Simulation summary

HfZr3O8 [Amm2] (-1.5% biaxial strain in the (010) plane) was studied in DFT (PBEsol), where its cell parameter a equals 3.525 Å, its b-axis length equals 7.241 Å, its lattice parameter c equals 10.18 Å, its density ρ equals 7.419 g/cc, its average nearest-neighbour interatomic distance equals 2.071 Å and its minimum first-shell distance around Zr equals 2.067 Å.
Within DFT (PBE), a 2D sheet of MoW2S3Se3 (remark: doubtful) is found to have an ionization energy of 5.57 eV.
Within PET-OMAD-S (machine-learned potential), W3TeO12 [Amm2] is found to have a cell volume per atom of 14.0 Å3/atom.
trigonal ordered InP0.5As0.5 [P3m1] (P3m1 configuration, 50% heteroatomic pairs) was studied in PET-OMat-S (machine-learned potential), where its cell volume per atom equals 28.0 Å3/atom.
Within DFT (r2SCAN), cubic NbTiBaLiO6 [F-43m] (remark: doubtful) is found to have a hole eff. mass (directional harmonic avg.) of 1.446 m₀.
Within DFT (PBE), cubic Fe2ZnSe4 [Fd-3m] (without spin polarization) is found to have a cell volume per atom of 18.8 Å3/atom.
Within DFT (r2SCAN), Ge2Ga2Te5 [P-3m1] (on the lattice of Ge2Sb2Te5) (remark: doubtful) is found to have a density of states within about 0.2 eV of the Fermi energy of 0.352 states/eV per atom.
Cd2SSe [P-4m2] (-1.5% biaxial strain in the (001) plane) was studied in DFT (PBEsol) (remark: without LO-TO splitting), where its maximum zone-center phonon frequency (no LO-TO splitting) equals 257 1/cm.
tetragonal ordered Cs0.5Rb0.5PbI3 [P4/mmm] was studied in DFT (PBEsol), where its cell volume per atom equals 48.9 Å3/atom.
Within DFT (PBE), orthorhombic TiGeO4 [Cmmm] is found to have a cell volume per atom of 10.3 Å3/atom.
CuPt-ordered Ga0.5Al0.5As (+1.5% [0001] uniaxial strain) was studied in GFN1-xTB (tight binding), where its wavenumber of the lowest-lying optical phonon at the Brillouin zone centre (negative if imaginary) equals 45.90 1/cm.
tetragonal ordered TlCl0.8I0.2 [P4/mmm] was studied in DFT (PBE), where its calculated lowest direct bandgap equals 2.403 eV.
monoclinic SbTaS4 [Cm] was studied in DFT-LDA, where its density of states within about 0.2 eV of the Fermi energy equals 0.290 states/eV per atom.
Within DFT (PBE), tetragonal CuCo [P4/nmm] is found to have a density ρ of 8.865 g/cc, an average nearest-neighbour interatomic distance of 2.474 Å, a cell parameter a of 2.551 Å, a lattice parameter c of 7.054 Å and a ⟨d⟩ from the Co site to its 12 NNs of 2.504 Å.
trigonal ordered InTe0.375Se0.375S0.25 [P3m1] was studied in MACE-MPA-0+D3(BJ) (machine-learned potential), where its formation enthalpy equals -0.42 eV atom⁻¹.
Within DFT (PBEsol), Cd8Se5Te3 [P3m1] (-1% biaxial strain in the (0001) plane) is found to have a cell volume per atom of 30.1 Å3/atom.